Ta2Ga (space group P63/mmc)
functional: LDA
density of states within about 0.2 eV of the Fermi level: 0.720 states/eV per atom

GaAl3P3Sb (space group Cm), -2% uniaxial strain along [010]
functional: PET-OMat-S (machine-learned potential)
remark: without LO-TO splitting
highest zone-center phonon frequency: 412 cm-1

K2AcSbSe4 (space group P2/m), on the lattice of K2AcSbTe4
functional: PBEsol
lowest optical phonon at the zone centre (negative if imaginary): -86.82 cm⁻¹

rhombohedral Mg3S2Te2Zn (space group R3m, no. 160)
functional: N12
hole mass (harmonic mean over directions): 0.403 m_e

orthorhombic SrLaCu intermetallic (space group Cmcm, no. 63)
functional: HSE06
lowest optical phonon at the zone centre (negative if imaginary): 37.99 cm⁻¹

Hg3BiClI2 (space group Pm)
functional: r2SCAN+D4+SOC
volume: 36.7 Å³/atom

zinc-blende beryllium selenide (space group F-43m, no. 216)
functional: r²SCAN
volume: 17.2 Å³/atom

rhombohedral Al3BPSb3 (space group R3m, no. 160)
functional: HSE06
computed band gap: 0.00 eV

cubic beryllium mercury telluride (Be3HgTe4) (space group P-43m, no. 215), -1.5% (110) biaxial strain
functional: GFN1-xTB (tight binding)
volume: 23.4 Å³/atom

monoclinic Hf2S2Se4Ti (space group C2/m, no. 12)
functional: MACE-MPA-0+D3(BJ) (machine-learned potential)
volume: 22.1 Å³/atom

cubic Ni3PtAl8 intermetallic (space group Pm-3m, no. 221)
functional: r²SCAN
formation energy: -0.57 eV/atom

Cs2RbPF6 (space group Fm-3m)
functional: PET-MAD-S 1.6 (machine-learned potential)
longitudinal speed of sound in a polycrystal: 3.632 km/s
transverse speed of sound in a polycrystal: 1.881 km/s
elastic Debye temperature: 230.6 K

rhombohedral AuRb3SSe (space group R3c, no. 161)
functional: PBEsol
formation energy: -0.94 eV/atom

Ge2SSe3 (space group Cm), -3.6% biaxial strain in the (001) plane
functional: SevenNet-l3i5+D3(BJ) (machine-learned potential)
lowest optical phonon at the zone centre (negative if imaginary): 53.70 cm⁻¹

Li2Nb2Se3S (space group P3m1), +1.5% uniaxial strain along [11-20]
functional: HSE06
lattice constant a: 3.457 Å
lattice constant c: 13.35 Å
density: 5.583 g/cm³
mean distance to the nearest neighbour: 2.570 Å
shortest distance from Nb to its first shell of neighbours: 2.506 Å
longest distance from Nb to its first shell of neighbours: 2.610 Å

ZnHfS3 (space group R-3c)
functional: HSE06
bulk modulus: 94 GPa

Sc6AlGaSi4 (space group C2/m), +1.6% biaxial strain in the (001) plane, other dimensions held
functional: PBEsol
remark: without LO-TO splitting
highest zone-center phonon frequency: 381 cm-1

Ga3AlAs2Sb2 (space group R3m), +2% uniaxial strain along [1-100]
functional: GAM
energy relative to the unstrained cell: 2.363 meV/atom
uniaxial stress, positive in tension: 1.486 GPa

monoclinic ordered VSe1.25S0.75 (space group Cm, no. 8)
functional: r2SCAN+D3(BJ)
density of states within about 0.4 eV of the Fermi level: 0.479 states/eV per atom
spin polarisation near the Fermi level: 67.26 %
highest zone-centre vibration of the computed cell: 396.3 cm⁻¹
largest spin moment on one atom: 1.219 μB
energy of mixing from VSe2 and VS2 in the R-3m structure: -4.778 meV/atom

cubic TaMnIrAl intermetallic (space group F-43m, no. 216)
functional: LDA
longitudinal speed of sound in a polycrystal: 5.642 km/s
transverse speed of sound in a polycrystal: 3.072 km/s
elastic Debye temperature: 427.8 K

orthorhombic As3SSc4 (space group Cmmm, no. 65)
functional: r²SCAN
lattice constant a: 7.659 Å
lattice constant b: 10.82 Å
lattice constant c: 3.828 Å
density: 4.571 g/cm³
mean distance to the nearest neighbour: 2.704 Å

trigonal magnesium europium arsenide (Mg2EuAs2) (space group P-3m1, no. 164), -1.5% equibiaxial strain in (0001), other strain components zero
functional: HSE06
lowest optical phonon at the zone centre (negative if imaginary): 99.18 cm⁻¹

tetragonal AgClSeSr (space group P4/nmm, no. 129)
functional: HSE06
computed smallest direct gap: 2.040 eV

Mg5ZnS3Se3 (space group R3)
functional: r²SCAN
remark: without LO-TO splitting
highest zone-center phonon frequency: 338 cm-1

CdBe3STe3 (space group R3m)
functional: PET-MAD-S 1.6 (machine-learned potential)
elastic constant C44: 27.25 GPa
Poisson's ratio (Hill average): 0.272
longitudinal speed of sound in a polycrystal: 4.426 km/s
transverse speed of sound in a polycrystal: 2.478 km/s
elastic Debye temperature: 287.8 K

Al4NP3 (space group P3m1)
functional: r²SCAN
remark: without LO-TO splitting
highest zone-center phonon frequency: 713 cm-1

cubic LiRh2Sn intermetallic (space group Fm-3m, no. 225)
functional: GAM
density of states within about 0.2 eV of the Fermi level: 0.344 states/eV per atom
mean Fermi velocity: 6.464 10⁵ m/s

monoclinic magnesium molybdenum selenide (MgMoSe4) (space group C2/c, no. 15), -3% (010) biaxial strain
functional: LDA
density of states within about 0.4 eV of the Fermi level: 0.372 states/eV per atom
energy relative to the unstrained cell: 11.25 meV/atom
mean in-plane stress, positive in tension: -2.429 GPa

orthorhombic aluminum niobate (space group Cmmm, no. 65)
functional: HSE06
volume: 10.2 Å³/atom

B2 MnRh, +0.8% (110) biaxial strain
functional: PBEsol+SOC
computed band gap: 0.00 eV

tetragonal YCuGa5 intermetallic (space group P4/mmm, no. 123)
functional: HSEsol
lowest optical phonon at the zone centre (negative if imaginary): 71.36 cm⁻¹

zincblende magnesium selenide
functional: PBEsol
volume: 26.2 Å³/atom